Computed values

Crystal, Space group, Case, Functional, Remark, Result
rhombohedral BaS8Ti4, R-3m, -, BLYP, -, density of states within about 0.4 eV of the Fermi level 0.567 states/eV per atom
rhombohedral At2Cd, R-3m, "2D sheet, number of layers: 4", HSE06+D3, -, calculated smallest direct gap 2.375 eV; hole mass (harmonic mean over directions) 0.559 m_e
trigonal Co3Sc2Zr, P-3m1, -, r2SCAN meta-GGA, -, density of states within about 0.4 eV of the Fermi level 0.403 states/eV per atom; spin polarisation near the Fermi level 34.00 %; largest spin moment on one atom 1.191 μB
cubic Cr2MnTi, F-43m, "vanadium dopant on a Cr site (next to 4 Cr and 4 Ti), 1 out of 16", r2SCAN meta-GGA, -, lattice constant a 5.784 Å; mean distance from the doped site to its 8 nearest neighbours 2.528 Å; change in volume per atom 0.475 %
PdTe4V, -, 2D sheet, DFT (PBEsol), -, lattice constant a 3.636 Å; lattice constant b 6.168 Å; height between the outermost atoms 3.824 Å
tetragonal ordered RhIn0.2Al0.8, P4/mmm, -, DFT-LDA, doubtful: it includes the strain energy of another functional's geometry, formation energy -0.97 eV/atom
alpha-tungsten diphosphide, -, "point defect Ir_W, 1 out of 12", DFT (PBEsol), -, density of states within about 0.4 eV of the Fermi level 0.285 states/eV per atom
orthorhombic Si6TaVW(010) surface, Fmm2, film thickness 11.9 Å, HSE06 hybrid DFT, -, density of states within about 0.2 eV of the Fermi level 0.375 states/eV per atom